First-principles data

Ca₃Pd₆Sn₂Pb (C2/m) by HISS → atomic volume 21.5 Å³/atom
Li₂HfO₃ (Cmmm) by WC → atomic volume 10.6 Å³/atom